Computed values

At the r2SCAN level, Cu3Al (space group Pmmn) shows a plasma frequency of 8.2 eV, a square root of the mean-square Fermi velocity of 1.01 ×10⁶ m/s, a logarithmic average phonon frequency ω_log of 18 meV, a ħω̄_2 of 23 meV, a product λ⟨ω²⟩ of electron-phonon coupling strength and mean-square phonon energy of 140 meV² and a phonon energy at 50% of the integrated e-ph coupling strength λ of 18 meV.
At the r²SCAN + SOC level, SrCaAs2 (space group P-62m) (remark: The undoped crystal's own electrons and holes change the coefficient by 10 μV/K or more up to 10¹⁸ per cm³ at 300 K, up to 10¹⁹ at 600 K and up to 10²⁰ at 900 K, and the second set's often at heavier doping and lower temperature too. Those values, of which some even have their sign reversed, hang on the gap, and on giving electrons and holes the same relaxation time. r2SCAN usually makes a gap too narrow. HSE06 gives these bands a gap of 0.57 eV) shows an undoped electrical conductivity over relaxation time along the a axis at 300 K of 0.0068 ×10¹⁸ per Ω m s, an undoped electrical conductivity over relaxation time along the a axis at 600 K of 0.24 ×10¹⁸ per Ω m s, an undoped electrical conductivity over relaxation time along the a axis at 900 K of 0.92 ×10¹⁸ per Ω m s, an intrinsic c-axis conductivity per unit relaxation time (σc/τ) at T = 300 K of 0.055 ×10¹⁸ per Ω m s, an intrinsic c-axis conductivity per unit relaxation time (σc/τ) at T = 600 K of 2.0 ×10¹⁸ per Ω m s and an intrinsic c-axis conductivity per unit relaxation time (σc/τ) at T = 900 K of 8.4 ×10¹⁸ per Ω m s.